Experiment gives InN (P63mc) a band gap of 0.7 eV (approximate). We ran PBE0 on wurtzite InN (P63mc) and found that its calculated band-gap energy is 1.18 eV.